Calculated properties

We ran DFT (r2SCAN) on tetragonal BeZn₃O₄ (I-42m, No. 121) (at 600 K) and found that its lattice thermal conductivity is 9.6 W/(m K), its isotopically pure lattice thermal conductivity is 9.9 W/(m K), its lattice thermal conductivity in 100 nm grains is 6.0 W/(m K), its lattice thermal diffusivity is 2.6 mm²/s, its isochoric heat capacity is 3.68 MJ/(m³ K) and its heat capacity weighted anharmonic linewidth percent of frequency is 2.3.
When AgRuTeO6 (P-31c) (at 300 K) is calculated with DFT (r2SCAN), the lattice thermal conductivity (a) is 7.8 W/(m K), the lattice thermal conductivity (b) is 7.8 W/(m K) and the lattice thermal conductivity (c) is 1.8 W/(m K).
We ran DFT (r2SCAN) on trigonal palladium metaarsenate (PdAs₂O₆) (P-31m, No. 162) (at 300 K) and found that its lattice thermal conductivity (a) is 25 W/(m K), its lattice thermal conductivity (b) is 25 W/(m K) and its lattice thermal conductivity (c) is 14 W/(m K).
We ran DFT (r2SCAN) on orthorhombic Sc₂SrS₄ (Pnma, No. 62) (at 300 K) and found that its lattice thermal conductivity (a) is 2.8 W/(m K), its lattice thermal conductivity (b) is 5.9 W/(m K) and its lattice thermal conductivity (c) is 2.7 W/(m K).
We ran DFT (r2SCAN) on BaSr2MgSi2O8 (P-3m1) (at 300 K) and found that its lattice thermal conductivity (a) is 2.8 W/(m K), its lattice thermal conductivity (b) is 2.8 W/(m K) and its lattice thermal conductivity (c) is 3.0 W/(m K).
We ran DFT (r2SCAN) on cubic CaBa₂SeO₆ (Fm-3m, No. 225) (at 300 K) and found that its lattice thermal conductivity is 7.4 W/(m K), its isotopically pure lattice thermal conductivity is 7.5 W/(m K), its lattice thermal conductivity in 100 nm grains is 4.8 W/(m K), its lattice thermal diffusivity is 3.1 mm²/s, its isochoric heat capacity is 2.38 MJ/(m³ K) and its heat capacity weighted anharmonic linewidth percent of frequency is 1.2.
We ran DFT (r2SCAN) on orthorhombic Al₄RaS₇ (Pmn2₁, No. 31) (at 600 K) and found that its lattice thermal conductivity is 0.87 W/(m K), its isotopically pure lattice thermal conductivity is 0.88 W/(m K), its lattice thermal conductivity in 100 nm grains is 0.79 W/(m K), its lattice thermal diffusivity is 0.51 mm²/s, its isochoric heat capacity is 1.70 MJ/(m³ K) and its heat capacity weighted anharmonic linewidth percent of frequency is 4.2.
When triclinic CrO₅Se (P-1, No. 2) (at 600 K) is calculated with DFT (r2SCAN), the lattice thermal conductivity (a) is 2.1 W/(m K), the lattice thermal conductivity (b) is 2.1 W/(m K) and the lattice thermal conductivity (c) is 3.0 W/(m K).